Calculated properties

| formula | space group | system | method | work function φ [eV] |
|---|---|---|---|---|
| Ti$_3$O$_2$ | R$\bar{3}$c | (11$\bar{2}$3) face | DFT (r2SCAN) | 3.61 |
| SrNi$_3$B | Imma | (011) face, spin-unpolarized | r2SCAN+rVV10 | 2.86 |
| Ta2MoBe2 | P4/mbm | (211) surface | DFT (r2SCAN) | 4.49 |
| Ca$_3$Ir | Pnma | (111) face | DFT (r2SCAN) | 2.71 |
| Mo$_3$Al$_2$N | P4$_1$32 | (100) face | DFT (r2SCAN) | 4.31 |
| YWN$_2$ | Pnma | (110) face | DFT (r2SCAN) | 3.43 |
| Ni4SnGe3 | P21/m | (103) surface, no spin | DFT (r2SCAN) | 4.54 |
| Hf$_2$Al$_4$C$_5$ | R$\bar{3}$m | (0001) face | DFT (r2SCAN) | 4.14 |
| MoRu$_2$ | C2/m | (20$\bar{1}$) face | DFT (r2SCAN) | 4.77 |
| CuSe2 | Pnnm | (010) surface | DFT (r2SCAN) | 5.19 |
| ZrTa2B4 | Immm | (017) surface | DFT (r2SCAN) | 4.15 |
| MgIr$_2$Al | Fm$\bar{3}$m | (331) face | DFT (r2SCAN) | 4.42 |
| Hf$_6$ON$_2$ | P$\bar{3}$1m | (0001) face | DFT (r2SCAN) | 4.44 |
| Hf$_2$Ag | I4/mcm | (103) face | r2SCAN+rVV10 | 3.73 |
| HfMoGe | Pnma | (112) face | DFT (r2SCAN) | 4.25 |
| ScZr$_2$Si$_2$ | P4/mbm | (100) face | r2SCAN+rVV10 | 3.63 |
| Ca3Ag3In8 | Immm | (001) surface | DFT (r2SCAN) | 3.38 |
| D019 WIr3 | P63/mmc | (10-10) surface | DFT (PBEsol) | 5.26 |
| Ni$_3$Ga | Pm$\bar{3}$m | (111) face | DFT (r2SCAN) | 4.81 |
| pyrochlore bismuth iridate | - | (110) face | DFT (r2SCAN) | 4.58 |
| Cu$_3$Au$_4$In | I4/mmm | (116) face | DFT (r2SCAN) | 4.68 |
| ZrNbGa | P63/mmc | (11-20) surface | r2SCAN+rVV10 | 4.41 |
| Sr5Bi3 | P63/mcm | (10-12) surface | DFT (r2SCAN) | 3.07 |
| Sc$_6$Ga$_2$O | P$\bar{3}$m1 | (10$\bar{1}$0) face | r2SCAN+rVV10 | 3.91 |